Computed values

A surface Mg atom (bonded to 5 O, and to F of the adsorbate; level with the adsorbate-free surface's top heavy atom; one of 3 alike) beside intact adsorbed hexafluorobutadiene on clean MgO(100) (coverage = 0.71/nm2) was studied in HSE06 ΔSCF on r2SCAN+rVV10 geometries (remark: its lab check passed, but had no case like this; at best metastable, as a reacted form is lower), where its Mg 2p3/2 CLS relative to the substrate component equals 0.99 eV.